amorphous Al₂O₃ surface with an OH density of 7.2 nm⁻², reaction C3H9OSi* + H2 → C3H10OSi + H* at a full inhibitor layer of hexamethyldisilazane (bound by SiMe3(NHSiMe3) + H* → SiC3H9* + SiC3H11N; 2.7 per nm²), slab cell with a surface area of 1.11 nm² / rev-vdW-DF2//r2SCAN+rVV10 (remark: r2SCAN+rVV10 missed its lab check on layers' densities and losses; one patch of a glass that a learned potential made; the slab has a lower form) / activation barrier (from the adsorbed state) 1.67 eV / transition-state energy (relative to the separated reactants) 1.62 eV / reaction energy (from the separated reactants to the adsorbed products) 0.99 eV / reaction energy (from the separated reactants to the separated products) 2.08 eV / desorption energy of the gaseous product 1.09 eV
GeAsSe in Pnna, interstitial Cu, with the pure elements as reservoirs / HSE06 hybrid DFT (remark: a lower state may be missing; not checked against measurements) / formation energy with Fermi level in mid gap 0.17 eV / most stable charge with Fermi level in mid gap 1 e / formation energy with Fermi level at valence band top (charge +1) -0.98 eV
adsorbate-free W(110), C atom (bonded to H and 2 C) of intact adsorbed RuCp2, coverage 0.88 × 10¹⁴ cm⁻² / r2SCAN ΔSCF on r2SCAN+rVV10 geometries (remark: its lab check passed, but had no case like this; partly dissociated, with a bond stretched by over 18%) / core-level C 1s binding energy (from the Fermi level, calibrated to one measured line) 284.23 eV
the aqueous oxidation of the Si-Ge bond of Si(GeH3)(OH)2-GeH3 (a cluster model of SiGe) by H2O2 with H3O⁺, 3 further explicit waters, etchant at 1 mol/L, its parts already together, multistep oxidation / r2SCAN-D4/SMD//B3LYP-D4 (remark: this method missed its lab check) / Gibbs energy of the reactant complex relative to the separated reactants (25 °C) 1.2 kJ/mol / Gibbs energy of the first transition state relative to the separated reactants (Si-O forms and 2 H transfers, 25 °C) 48.4 kJ/mol / Gibbs energy of the intermediate relative to the separated reactants (adduct, 25 °C) 40.4 kJ/mol / Gibbs energy of the second transition state relative to the separated reactants (Ge-O forms, Si-Ge breaks, O-O breaks and H transfer, 25 °C) 37.6 kJ/mol / Gibbs energy of the product complex relative to the separated reactants (25 °C) -465.4 kJ/mol
the Σ13 (52-70)[0001] symmetric tilt grain boundary in hcp Ru / r2SCAN meta-GGA (remark: this method missed its lab check) / grain boundary energy 1.983 J/m² / excess volume per area 0.31 Å
P21/c-phase HfO₂ doped with scandium (6.25% of cations), with oxygen vacancies on 1.56% of oxygen sites for charge compensation and on another 3.12% without compensation, stress-free, Hf₃₀Sc₂O₆₁ SQS supercell, one configuration / r2SCAN meta-GGA (remark: not checked against measurements) / shortest edge of the pseudocubic cell 5.114 Å / middle edge of the pseudocubic cell 5.172 Å / longest edge of the pseudocubic cell 5.278 Å
Pd single atom on free-standing 1L 1H-MoS₂ with an opposite-face S divacancy at minimum separation, at 6% biaxial tensile strain / r2SCAN+rVV10 (remark: not checked against measurements; leaving the opening costs more) / barrier to pass through the sheet from where it lands 0.12 eV
butanal adsorbed on diamond(100)-(2×1), with one H on each dimer atom, not dissociated, surface concentration 0.99E14 cm-2 / ωB97M-V//r2SCAN+rVV10 (remark: not checked against measurements) / adsorption energy (negative if bound) -0.48 eV
H-stacked WS₂-on-MoS₂ bilayer in AbA BaB registry, sites labeled bottom to top, uppercase for anions and lowercase for cations, strained to the same lattice parameter / rev-vdW-DF2 (remark: not checked against measurements) / valence band maximum relative to the vacuum above -5.628 eV / conduction band minimum relative to the vacuum above -4.390 eV
Pt₅Bi₈I₃ in C2/m, r2SCAN-relaxed structure, b < c < a / HSE06 hybrid DFT (remark: without dispersion, so weakly bound layers or chains may lie too far apart) / mean Fermi velocity 5.76 ×10⁵ m/s
reaction Cu(hfac)(vtms)* → Cu(hfac)* + vtms* on Al-terminated θ-CuAl2(001) precovered with 5.5 CH3 per nm², 1.83 nm² cell, hfac: hexafluoroacetylacetonate, vtms: vinyltrimethylsilane, SiC5H12 / RPBE//rev-vdW-DF2 (remark: the saddle has no imaginary mode on a rigid slab; the surface itself rearranges; the layer rearranges into a higher form than its reference, and a lower one may exist; the clean surface's value is doubtful; further bonds break past the saddle) / energy of the transition state less that on the clean surface, both relative to the gas 2.40 eV
neutral Zn atom interacting with a neutral Ir atom in vacuum, zero of energy at infinitely separated atoms, lowest electronic state obtained / scalar-relativistic CCSD(T) (remark: not checked against measurements; lacks spin-orbit coupling, which matters here) / interaction energy (2.2 Å apart) -0.561 eV
Cl atom loss on electron ionization of gaseous TiH₂Cl leaving a rearranged TiH₂⁺ cation and 2 free electrons / ωB97M-V//ωB97X-D3(BJ) (remark: not checked against measurements; unsure, as CCSD(T) disagrees) / thermochemical threshold energy at 0 K 11.55 eV
wurtzite-structure GaN, (0001) film, ε_xx = ε_yy = +2% / DFT-LDA (remark: not checked against measurements) / static permittivity perpendicular to c (at fixed strain) 10.36 / static permittivity along c (at fixed strain) 10.97
V_O with added H near the a-HfO₂/a-SiO₂ interface, 0.3 Å into the a-HfO₂ from interface 1 / HSE06 hybrid DFT (remark: one site in one model; the passivant doesn't stay bonded at the defect) / net spin moment (charge state +2) 1 μB / length of the H atom's shortest bond, to O (charge state +2) 0.970 Å / intrinsic atomic orbital (IAO) charge of the H atom (charge state +2) 0.40 e / largest Hirshfeld spin of one atom, on Hf (charge state +2) 0.21 μB
Si₂CN₄ (silicon carbodiimide nitride) in Aea2, Ge_C / r2SCAN meta-GGA / distance from the Ge atom to its nearest neighbour, N (charge +1) 1.70 Å / displacement of the Ge atom from the lattice site (charge +1) 1.00 Å / distance from the Ge atom to its nearest neighbour, N (charge 0) 1.67 Å / displacement of the Ge atom from the lattice site (charge 0) 0.28 Å / distance from the Ge atom to its nearest neighbour, N (charge -1) 1.74 Å / displacement of the Ge atom from the lattice site (charge -1) 0.67 Å
amorphous WO₃, OH coverage 4.1 nm⁻² (native WOx model), trichloro(cyclopentadienyl)hafnium adsorbed, 10 Pa gas pressure, 1.46 nm² cell / transition-state theory on HSE06-D3(BJ)//r2SCAN+rVV10 (remark: not checked against measurements; one patch of a glass that a learned potential made) / log10 of the equilibrium fractional coverage by the intact molecule, ignoring reactions (250 °C) -2.2
rhombohedral molybdenum disulfide, La_Mo / DD-RSH-CAM / distance from the La atom to its nearest neighbour, S (charge -3) 2.70 Å / displacement of the La atom from the lattice site (charge -3) 0.05 Å
methylated amorphous SiO2 (a model of SiOCH), with 2.8 Si-CH3 and 1.4 OH per nm², carrying the product of Ru(chd)(CO)3 → Ru(chd)(CO)2* + CO, reaction Ru(chd)(CO)2* + H2 → Ru(chd)(CO)(H2)* + CO, 1.45 nm² cell / optB88-vdW//r2SCAN+rVV10 (remark: not checked against measurements; an approximate top, which may be no true saddle; an unconfirmed saddle; one patch of a glass that a learned potential made; the slab may have a lower form) / activation barrier (from the adsorbed state) 1.44 eV / transition-state energy (relative to the separated reactants) 1.31 eV
non-polar orthorhombic (Pbcn) HfO2 with Zr on 50% of the cation sites, with the dopants filling adjacent cation planes in turn, normal to the polar phase's a axis, supercell of Hf₁₆Zr₁₆O₆₄, σ_ij = 0 for all components / r2SCAN meta-GGA / shortest edge of the pseudocubic cell 4.945 Å / middle edge of the pseudocubic cell 5.228 Å / longest edge of the pseudocubic cell 5.735 Å
gaseous YCl2I, name: dichloroiodoyttrium / CCSD(T)//ωB97X-D3(BJ) (remark: not checked against measurements) / vertical ionization energy 9.94 eV / adiabatic ionization energy 9.58 eV / adiabatic electron affinity 1.66 eV
interstitial H near the SiO₂/Si₀.₇₅Ge₀.₂₅(001) interface, with Si₀.₇₅Ge₀.₂₅ strained to match Si, site 6.8 Å into the Si₀.₇₅Ge₀.₂₅ layer from interface 2, +1 charge state bonded to 1 Ge + 1 Si, -1 charge state bonded to 1 Si / HSE06 hybrid DFT (remark: one site in one model; a metastable level; this method missed its lab check) / transition level above valence band of Si0.75Ge0.25 (+1/0) 0.66 eV / transition level below conduction band of Si0.75Ge0.25 (+1/0) 0.26 eV / transition level above valence band of amorphous SiO2 (+1/0) 5.07 eV / transition level below conduction band of amorphous SiO2 (+1/0) 2.40 eV
interstitial O in amorphous InGaZnO4 of low density (4.75 g/cm³), at a site where it rests at charge 0 as a peroxide ion, with O bonded to Zn at 1.95 Å, In at 2.15 Å, and O bonded to Zn at 2.12 Å, In at 2.29 Å, In at 2.31 Å, Fermi level at the conduction band minimum, against ½O2 / DD-PBE0 (remark: a learned potential made the glass; not checked against measurements, and a related check on crystals missed; one site in one model) / formation energy (charge 0) 1.04 eV / formation energy (charge -2) -2.27 eV
clean (1̄11)-oriented monoclinic ZrO₂ surface, C atom (in C2H6N; bonded to 3 H and N; C-N 1.44 Å) of reacted Zr(NMe2)4 (split into C6H18N3Zr (on O and Zr) and C2H6N (on Zr)), coverage 0.75 × 10¹⁴ cm⁻² / r2SCAN ΔSCF on r2SCAN+rVV10 geometries (remark: not checked against measurements; other products may be lower) / core-level C 1s binding-energy shift (relative to C bonded to 3 H and N in gaseous Zr(NMe2)4) -0.74 eV / initial-state part of the C 1s shift (relative to C bonded to 3 H and N in gaseous Zr(NMe2)4) 0.51 eV / final-state (screening) part of the C 1s shift (relative to C bonded to 3 H and N in gaseous Zr(NMe2)4) -1.25 eV